Calculated properties

| compound | symmetry | case | method | remark | result |
|---|---|---|---|---|---|
| B3 AlP | - | Y substitutional on Al, best-case growth conditions for incorporation, μ_Y = -3.71 eV and μ_Al = -1.45 eV with the elemental standard states as zero | r²SCAN with HSE06 band edges | the defect may not keep this charge in a larger cell; not checked against measurements | formation energy at the VBM for charge state -1 5.17 eV |
| B4C | No. 8 | Ge substitutional on C, Wyckoff 2a site with 6 B neighbours, mean distance 1.74 Å, under the most favourable growth conditions, Δμ_Ge = 0 eV and Δμ_C = -0.55 eV relative to the elemental phases | r²SCAN with HSE06 band edges | not checked against measurements | formation energy at the VBM for charge state 0 1.99 eV; formation energy at the VBM for charge state -2 9.74 eV; defect formation enthalpy with the Fermi energy at midgap 1.99 eV |
| B-Nb2O5 | C2/c | interstitial Ru, in the growth that favours it most, with chemical potentials relative to the elements of 0 eV for Ru | r²SCAN with HSE06 band edges | a lower state may be missing; not checked against measurements | formation energy at the VBM for charge state +3 -7.01 eV; formation energy at the VBM for charge state +2 -4.86 eV; defect formation enthalpy with the Fermi energy at midgap -0.92 eV |
| alpha-AlF3 | No. 167 | Ni substitutional on Al, best-case growth conditions for incorporation, μ_Ni = -4.69 eV and μ_Al = -12.23 eV with the elemental standard states as zero | r²SCAN with HSE06 band edges | not checked against measurements | formation energy at the VBM for charge state +1 -1.34 eV; formation energy at the VBM for charge state 0 0.69 eV; formation energy at the VBM for charge state -1 4.56 eV |
| ferroelectric LiNbO3 | No. 161 | Cu substitutional on Li, Δμi = 0 for all elements, relative to the elemental phases | HSE06 hybrid DFT | not checked against measurements | formation energy at the VBM for charge state 0 3.37 eV |
| C | No. 227 | substitutional Li dopant, best-case growth conditions for incorporation, μ_Li = -0.26 eV and μ_C = 0.12 eV with the elemental standard states as zero | r²SCAN with HSE06 band edges | not checked against measurements | formation energy at the VBM for charge state +2 7.69 eV; formation energy at the VBM for charge state +1 7.36 eV; formation energy at the VBM for charge state 0 8.46 eV; formation energy at the VBM for charge state -1 10.98 eV; defect formation enthalpy with the Fermi energy at midgap 8.33 eV |
| 2H-WS2 | P63/mmc | interstitial P, in the growth that favours it most, with chemical potentials relative to the elements of 0 eV for P | r²SCAN+rVV10 with HSE06 band edges + a hydrogenic model with r²SCAN's band mass | a lower state may be missing; not checked against measurements | formation energy at the VBM for charge state 0 3.79 eV |
| rutile MgF2 | No. 136 | Zn interstitial, at the chemical-potential limit giving the lowest formation energy, Δμ(Zn) = 0 eV (elemental reference) | r²SCAN with HSE06 band edges | a lower state may be missing; the guest may have taken a host atom's site; an unsure finite-size correction; not checked against measurements | formation energy at the VBM for charge state +2 -7.34 eV; defect formation enthalpy with the Fermi energy at midgap 2.13 eV |
| HfZrO4 | No. 4 | F substitutional on O, ordered alloy, 2a site coordinated by 2 Zr, 1 Hf and 1 O at an average distance of 2.21 Å, under the growth conditions most favorable for this defect, Δμ_F = -4.97 eV and Δμ_O = -5.42 eV relative to the elemental phases | r²SCAN with HSE06 band edges + a polaron self-interaction correction | not checked against measurements | formation energy at the VBM for charge state 0 0.73 eV |
| ZnTe | No. 216 | Re substitutional on Zn, best-case growth conditions for incorporation, μ_Re = 0 eV and μ_Zn = -0.82 eV with the elemental standard states as zero | r²SCAN+rVV10 with HSE06 band edges | the defect may not keep this charge in a larger cell; not checked against measurements | formation energy at the VBM for charge state +3 2.79 eV |
| HfSiO4 | I41/amd | Nb on Hf's site, in the growth that favours it most, with chemical potentials relative to the elements of -1.35 eV for Nb and -4.62 eV for Hf | r²SCAN with HSE06 band edges | not checked against measurements | formation energy at the VBM for charge state +1 -3.36 eV; formation energy at the VBM for charge state 0 0.62 eV; formation energy at the VBM for charge state -1 6.12 eV; defect formation enthalpy with the Fermi energy at midgap 0.27 eV |
| InAl7N8 | No. 8 | Na interstitial, chemically ordered alloy, μ_Na − μ_Na(element) = -0.84 eV | r²SCAN with HSE06 band edges | a lower state may be missing; not checked against measurements | formation energy at the VBM for charge state +1 1.93 eV; formation energy at the VBM for charge state -1 11.70 eV; defect formation enthalpy with the Fermi energy at midgap 4.19 eV |